Simulation summary

Calculations on the (210) Ta3B2 surface (space group P4/mbm) with r²SCAN yield an E_surf of 3.6 J m-2.
With the study of a defect (r2SCAN, against HSE06's band edges), we obtain for Hg_Ge in Be2SnGeP4 (space group I-4) a ΔE_f of the defect at midgap under optimal growth conditions for its formation of 1.87 eV and a defect formation energy at mid-gap on the lowest-energy site under the most favorable growth conditions of 1.87 eV.
Calculations on the (110) beta-NaFeO2-type LGSe surface with r²SCAN yield an E_surf of 0.5 J m-2.
With r²SCAN, we obtain for Sc3ZrO6 (space group P21/m) a Wulff shape elongation of 1.19, a flatness of the crystal's equilibrium form of 1.046, a relative area of the most exposed facet family in the Wulff construction of 33 %, a ⟨γ⟩_Wulff of 1.41 J m-2, a formation energy at a particle size of 5 nm of -3.548 eV atom⁻¹ and a sphericity of the Wulff shape of 0.92.
With r2SCAN+rVV10, we obtain for PtSbSe (space group P213) a mass density of 10.21 g/cm³, a formation energy with respect to competing phases of 14 meV per atom, a cohesive energy of 4.35 eV atom⁻¹ and a Fermi-level density of states of 0.42 per eV per atom.
With r2SCAN+rVV10, we obtain for CsK2BS3 (space group Pmmn) an atomic volume of 30 Å^3/atom.
With r2SCAN+rVV10, we obtain for GeI2Br (space group C2/m) an atomic volume of 40 Å^3/atom.
Calculations on the (021) KPd5Sb3 surface (space group Cmcm) with r²SCAN yield an E_surf of 0.8 J m-2.
Calculations on the (101) Cs2SbF5 surface (space group Cmcm) with r2SCAN+rVV10 yield a semilocal IP of 5.71 eV and a CBM depth below vacuum (semi-local functional) of 0.28 eV.
Calculations on MgNi3Si2 (space group C2/m) with r²SCAN yield a mass density of 5.52 g/cm³, a formation energy with respect to competing phases of 58 meV per atom, a cohesive energy of 4.61 eV atom⁻¹ and a Fermi-level density of states of 0.43 per eV per atom.
Calculations on matlockite-type barium hydride chloride with QSGW with the vertex yield a QP energy gap at the vertex-corrected QSGW level of 5.86 eV and an E_g^dir (QSGW + vertex) of 5.86 eV.
Calculations on Ge2As2Te5 (space group P-3m1) with rev-vdW-DF2 yield a net magnetic moment μ of 0.0 Bohr magnetons per atom.
Calculations on the (100) ZnMnGeO4 surface (space group Pnma) (slab: large) with the study of adsorption in HSE06 (starting from r2SCAN's structures) yield an E_ads of OH (HSE06) of 0.47 eV.
With r²SCAN, we obtain for the (100) surface of Zr2CoP (space group P21/m) an E_vac − E_F of 3.9 eV.
Calculations on Sc3CoSb2 (space group Pnma) with r²SCAN yield a formation enthalpy of -0.8 eV atom⁻¹.
With HSE, we obtain for Ba4Zr3TiO12 (space group P4/mmm) a mass density of 6.20 g/cm³ and a formation energy with respect to competing phases of 13 meV per atom.
Calculations on KAg2PS4 (space group I-42m) with an optimally tuned hybrid (PBE-based, with a spin-orbit correction) yield a calculated lowest direct band gap minus fundamental band gap from the optimally tuned hybrid of 0.53 eV.
Calculations on LiCu15Mo8O32 (space group C2) with r2SCANh yield a calculated E_g^SOC of 2.26 eV, a mass density of 4.52 g/cm³ and a formation energy with respect to competing phases of 62 meV per atom.
With r²SCAN, we obtain for the (001) Sb(SO4)F3 surface (space group P212121) (remark: on (001), nearest to O and Sb) a dissociative adsorption barrier of gas-phase H2 (r2SCAN) of 0.543 eV and an energy of the H2 dissociation transition state with the r2SCAN functional of 0.54 eV.
Calculations on realgar (arsenic(II) sulfide) with r2SCAN+rVV10 yield a net magnetic moment μ of 0.0 Bohr magnetons per atom.
Calculations on ordered Mg0.6Zn0.4Te (space group I-4m2) with r2SCAN+rVV10 yield a net magnetic moment μ of 0.0 Bohr magnetons per atom.
Calculations on the (0001) Mn2Al5 surface (space group P63/mmc) with r²SCAN (remark: on the first side of (0001), N next to Al, H to Mn) yield a NH3 dissociated-state energy with the fragments next to each other (r2SCAN meta-GGA) of -1.35 eV.
Calculations on the (112) surface of SrGeSe2 (space group Pmc21) with r2SCAN+rVV10 yield an E_surf of 0.6 J m-2.
Calculations on ordered FeGa0.25Al0.75 (space group P4/mmm) with r²SCAN yield a formation enthalpy of -0.2 eV atom⁻¹.